Formula & Space group & Case & Method & Remark & Result \\
\hline
ZnGeO2 & Cmc21 & - & rev-vdW-DF2 & - & formation energy -1.32 eV per atom \\
Ni2PCl & P-4m2 & - & GGA-PBE & - & lattice constant a 3.110 Å; lattice constant c 6.592 Å; density 4.787 g/cm³; mean distance to the nearest neighbour 2.216 Å \\
monoclinic SSeSn & Cc & - & MACE-MPA-0 (machine-learned potential) & - & volume 31.3 Å³ per atom \\
hexagonal vanadium(III) nitride (VN) & P63mc & - & RPBE & doubtful: it includes the strain energy of another functional's geometry & energy relative to the P63/mmc structure 243.9 meV/atom \\
B1 potassium fluoride & - & under 7.5 GPa pressure & GGA-PBE & doubtful & hole mass (harmonic mean over directions) 2.313 m_e \\
monoclinic AlAs7In6 & Cm & - & MACE-MPA-0 (machine-learned potential) & - & lowest optical phonon at the zone centre (negative if imaginary) 43.69 cm⁻¹ \\
orthorhombic Al2As5B2In4Sb3 & Amm2 & - & r²SCAN & - & volume 25.1 Å³ per atom \\
pre-perovskite PbTiO3 & I4/m & -2.25% biaxial strain in the (110) plane & GGA-PBE & doubtful & hole mass (harmonic mean over directions) 1.302 m_e \\